compound; symmetry; system; theory; remark; result; experimental value
La2Ni3Pd4; Fmmm; same cell size and shape as La2Pt3Pd4; HSE06; -; density of states within about 0.2 eV of the Fermi level 0.353 states/eV per atom; -
Mn6N2SnZn; P4/mmm; -; r²SCAN; -; "density of states within about 0.2 eV of the Fermi level 0.480 states/eV per atom; spin polarisation near the Fermi level -47.10 %; largest spin moment on one atom 3.504 μB"; -
Li2CuAsS4; I-42m; -; PBEsol; doubtful; hole mass (harmonic mean over directions) 0.868 m_e; -
Ba2O5Sc2; C2/m; -; r²SCAN; -; "onset of strong absorption (10 per μm) 4.867 eV; reflectance at 589 nm 11.76 %; refractive index at 589 nm 2.044; extinction coefficient at 589 nm 0.000; refractive index at 193 nm 2.517; extinction coefficient at 193 nm 1.065"; -
titania-B; -; -; PBEsol; -; mean electron mass 2.00 electron masses; TiO2 (anatase, I41/amd): electron mass 1 m_e (approximate)
BiCa2O6Os; R-3; (0001)-plane biaxial strain: -3%; mBJ; -; net moment 0.30 μB per atom; -
CuV3; Pm-3m; same cell size and shape as V3Au; r²SCAN; -; computed band gap 0.00 eV; -
CsPo; Pbam; +3% equibiaxial strain in (001), other strain components zero; optB88-vdW; -; mean electron mass 0.67 electron masses; -